First-principles data

| Compound | Space group | Case | Method | Remark | Surface energy [J/m²] | measured |
|---|---|---|---|---|---|---|
| AuNiSn | I4/mmm | (001) facet, 12.5 Å thick film | DFT (PBEsol) | - | 0.80 | - |
| monoclinic ZrO2 | P21/c | (010) surface, 5.2 Å film | DFT-LDA | - | 2.74 | ZrO2 (monoclinic, P21/c): mean surface energy = 1.9 J/m² (surface enthalpy, derived from experimental data) |
| AlCdInO4 | R3m | (11-20) facet, 5.0 Å thick film | SevenNet-l3i5+D3(BJ) (machine-learned potential) | - | 1.22 | - |
| orthorhombic chromium monoboride | - | (001) facet, 7.3 Å thick film | DFT (PBEsol) | doubtful: it includes the strain energy of another functional's geometry | 4.37 | - |